c-boron nitride (+1.2% uniaxial strain along [110]) was studied in r2SCAN, where its energy relative to the unstrained cell equals 2.389 meV/atom and its uniaxial stress, positive in tension equals 10.72 GPa.
Within LDA, a 2D form of HfSTe (+0.5% biaxial strain in its plane) is found to have an energy relative to the unstrained cell of 0.021 meV/atom and a mean in-plane stress, positive in tension of 0.300 N/m.
Within PET-OMat-S (machine-learned potential), TaVO$_{5}$ [P2$_{1}$/m] (-3% uniaxial strain along [100], other dimensions held) is found to have an energy relative to the unstrained cell of 10.27 meV/atom and a uniaxial stress, positive in tension of -10.51 GPa.
Within PBEsol, Mg$_{2}$AgSn$_{2}$ [I4$_{1}$/amd] (+2.25% biaxial strain in the (100) plane, other dimensions held) (remark: doubtful) is found to have an energy relative to the unstrained cell of 8.616 meV/atom.
FeB-type HfSi [Pnma] (+1% biaxial strain in the (001) plane) was studied in SevenNet-0 (machine-learned potential), where its energy relative to the unstrained cell equals 2.810 meV/atom and its mean in-plane stress, positive in tension equals 2.577 GPa.
Within PBEsol, Hg3Zn3S5Se [P3m1] (+1% biaxial strain in the (0001) plane) is found to have an energy relative to the unstrained cell of 1.314 meV/atom and a mean in-plane stress, positive in tension of 0.954 GPa.
Within PET-OMat-S (machine-learned potential), CuSiP$_{2}$ [I$\bar{4}$2d] (+1.2% biaxial strain in the (001) plane) is found to have an energy relative to the unstrained cell of 1.501 meV/atom and a mean in-plane stress, positive in tension of 1.103 GPa.
TiSiO$_{4}$ (titanium orthosilicate) [F$\bar{4}$3m] (-0.75% biaxial strain in the (001) plane) was studied in LDA+U, where its energy relative to the unstrained cell equals 0.570 meV/atom and its mean in-plane stress, positive in tension equals -0.594 GPa.
InGaAl2N4 [P3m1] (+1% uniaxial strain along [1-100]) was studied in PET-OMAD-S (machine-learned potential), where its energy relative to the unstrained cell equals 0.838 meV/atom and its uniaxial stress, positive in tension equals 2.308 GPa.
ordered Sb$_{2}$Te$_{0.5}$Se$_{0.5}$ [P$\bar{3}$m1] (+2.25% uniaxial strain along [0001], other dimensions held) was studied in PET-OMat-S (machine-learned potential), where its energy relative to the unstrained cell equals 2.475 meV/atom and its uniaxial stress, positive in tension equals 1.111 GPa.
Within PET-OMat-S (machine-learned potential), Al$_{2}$InN$_{3}$ [P$\bar{3}$m1] (+2% biaxial strain in the (0001) plane) is found to have an energy relative to the unstrained cell of 13.30 meV/atom and a mean in-plane stress, positive in tension of 10.34 GPa.
VCuO$_{4}$ [Imma] (+3% uniaxial strain along [001], other dimensions held) was studied in r2SCAN, where its energy relative to the unstrained cell equals 1.223 meV/atom and its uniaxial stress, positive in tension equals 1.600 GPa.
Within CHGNet 0.3.0 (machine-learned potential), hcp ruthenium metal (+2% biaxial strain in the (0001) plane, other dimensions held) is found to have an energy relative to the unstrained cell of 21.68 meV/atom and a mean in-plane stress, positive in tension of 12.26 GPa.
ordered MgTe$_{0.25}$Se$_{0.75}$ [R3m] (-1% biaxial strain in the (0001) plane) was studied in SevenNet-0 (machine-learned potential), where its energy relative to the unstrained cell equals 1.475 meV/atom and its mean in-plane stress, positive in tension equals -0.844 GPa.
PbGe$_{2}$SiO$_{8}$ [C2] (+0.5% uniaxial strain along [100]) was studied in SevenNet-l3i5 (machine-learned potential), where its energy relative to the unstrained cell equals 0.024 meV/atom and its uniaxial stress, positive in tension equals 0.093 GPa.
ordered Ge$_{1.5}$Si$_{1.5}$N$_{4}$ [C2] (-1% biaxial strain in the (100) plane) was studied in PBEsol, where its energy relative to the unstrained cell equals 1.960 meV/atom and its mean in-plane stress, positive in tension equals -2.916 GPa.
Within PET-OMAD-S (machine-learned potential), W$_{2}$MoSi$_{6}$ [C222] (+1.5% biaxial strain in the (100) plane, other dimensions held) is found to have an energy relative to the unstrained cell of 9.441 meV/atom and a mean in-plane stress, positive in tension of 7.278 GPa.
Within PET-OMat-S (machine-learned potential), Y$_{2}$Ni$_{2}$BiSb [R3m] (-3% biaxial strain in the (0001) plane) is found to have an energy relative to the unstrained cell of 21.43 meV/atom and a mean in-plane stress, positive in tension of -5.231 GPa.
Within PET-OMat-S (machine-learned potential), Si$_{5}$C$_{3}$Ge$_{2}$ [Imm2] (+2% biaxial strain in the (001) plane) is found to have an energy relative to the unstrained cell of 7.131 meV/atom and a mean in-plane stress, positive in tension of 4.006 GPa.
Within PBE, wurtzite AlN [P63mc] (-2.25% uniaxial strain along [11-20], other dimensions held) is found to have an energy relative to the unstrained cell of 6.655 meV/atom and a uniaxial stress, positive in tension of -8.913 GPa.
Within PBEsol+D3, 2H-silicon carbide (+2.4% uniaxial strain along [1-100], other dimensions held) is found to have an energy relative to the unstrained cell of 9.254 meV/atom and a uniaxial stress, positive in tension of 11.67 GPa.
Within GFN1-xTB (tight binding), SiGe [Imm2] (+0.8% uniaxial strain along [100]) is found to have an energy relative to the unstrained cell of 0.482 meV/atom and a uniaxial stress, positive in tension of 0.832 GPa.
BaZrGe$_{2}$ [Pmn2$_{1}$] (-1% uniaxial strain along [010]) was studied in MACE-MPA-0 (machine-learned potential), where its energy relative to the unstrained cell equals 0.524 meV/atom and its uniaxial stress, positive in tension equals -0.689 GPa.
Ga$_{3}$AlN$_{2}$As$_{2}$ [Cmm2] (-2% biaxial strain in the (001) plane) was studied in MACE-MPA-0 (machine-learned potential) (remark: doubtful: it relaxed to a cell whose proportions differ from the given one's by over 8%), where its energy relative to the unstrained cell equals 3.363 meV/atom and its mean in-plane stress, positive in tension equals -1.637 GPa.